Within SOGGA, HfFeIr₂Co₂Al₂ (space group No. 115) is found to have a theoretical band gap of 0.0 eV. Within PBEsol, BeZn₃Se₄ (space group No. 215) (+3% uniaxial strain parallel to [001]) is found to have a theoretical band gap of 1.7 eV. C10H4Bi2S2 (space group P21/c) (-1% biaxial strain in the (001) plane) was studied in HSE06+D3(BJ) (remark: doubtful), where its theoretical band gap equals 0.4 eV. MgWN2 (space group P63/mmc) was studied in OFR2, where its theoretical band gap equals 1.1 eV. BeMg₃Se₂Te₂ (space group No. 25) was studied in r2SCAN, where its theoretical band gap equals 2.6 eV. Within HSE06, SnSbSe2 (space group P21/m) (-1.5% biaxial strain in the (001) plane) is found to have a theoretical band gap of 0.0 eV. C9H8BrNO2 (space group P-1) (at 2 GPa) was studied in PBEsol, where its theoretical band gap equals 1.7 eV. Within HSE06, LiLa₂O₃H (space group No. 71) (sheared by +3% between the [100] and [010] axes) is found to have a theoretical band gap of 3.2 eV. Cs2AgBiBr6 (space group Fm-3m) was studied in PBEsol, where its theoretical band gap equals 1.1 eV. In experiments on Cs2AgBiBr6 (Fm-3m), the band gap is 2.19 eV (elpasolite (double perovskite), powder, indirect). Within HSE06, In2GaP3 (space group Immm) is found to have a theoretical band gap of 0.0 eV. YbH₄As₂ (space group No. 141) was studied in PBEsol (remark: 4f levels left out), where its theoretical band gap equals 1.5 eV. C3Te2 (space group Cmce) was studied in r2SCAN+D3(BJ), where its theoretical band gap equals 0.6 eV. Within r2SCAN+D3(BJ), C₆H₁₄N₄O₄Te₂ (space group No. 2) is found to have a theoretical band gap of 1.9 eV. Within MS0, PuIn₃ (space group No. 123) (remark: not the ground state) is found to have a theoretical band gap of 0.0 eV. GeSn₃S₅Te₃ (space group No. 156) was studied in mBEEF, where its theoretical band gap equals 0.0 eV. Within r2SCAN+rVV10, Hf₂ZrCo (space group No. 36) (-0.8% uniaxial strain parallel to [100]) is found to have a theoretical band gap of 0.0 eV.